Formula & Symmetry & Case & Theory & Remark & Result \\
\hline
tetragonal copper dialuminide (CuAl2) & I4/mcm & S randomly substituted for Al, 4% of Al sites, equivalent to 2.9 per 100 total lattice sites & PBEsol & many defects may have changed form on relaxing & typical S–S nearest-neighbor distance 5.32 Å; typical separation of S from its nearest Cu neighbour 2.46 Å; typical separation of S from its nearest Al neighbour 2.44 Å; typical Cu–Cu nearest-neighbor distance 2.42 Å; typical separation of Cu from its nearest Al neighbour 2.53 Å; typical Al–Al nearest-neighbor distance 2.70 Å \\
an extra Sn atom in amorphous Ni60Nb40 & - & relaxed from the largest voids, mean over sites & r²SCAN & a learned potential made the glass & QTAIM charge of Sn at the equilibrium position -0.19 e; V_B(Sn), relaxed site 18.0 Å^3; local moment on the Sn atom at its resting site 0 Bohr magnetons; nearest-neighbor distance of Sn in the relaxed structure 2.49 Å \\
dissociation of adsorbed Ni(CO)4 into adsorbed Ni(CO)3 and CO on mixed Ni/Si-terminated NiSi(111) precovered with 7.8 nickel atoms per nm² & - & 1.16 nm² of surface per periodic cell & r2SCAN+rVV10//rev-vdW-DF2 & the same calculation in rev-vdW-DF2 missed its lab check on clean surfaces' barriers; the saddle is mainly another motion than the bond's breaking & transition-state energy relative to the gas-phase reactant -3.13 eV \\
reaction Rh(EtCp)(cod)* → Rh(EtCp)* + cod* on Rh(211) precovered with 11.2 H per nm² & - & 1.78 nm² cell, cod: 1,5-cyclooctadiene & RPBE//rev-vdW-DF2 & the barrier may be too high, as the path starts above the reactants' lowest state; a lower path, on which other bonds change too, may exist; DFT didn't follow the whole path & transition-state energy relative to the gas-phase reactant 3.00 eV \\